Calculated properties

Calculations on HfTi5Si4 (No. 83) with MS2 (remark: doubtful: it includes the strain energy of another functional's geometry) yield an energy of mixing ΔE_mix (reference states: Hf3Si2 and Ti3Si2, both in space group P4/mbm) of 18.05 meV/atom.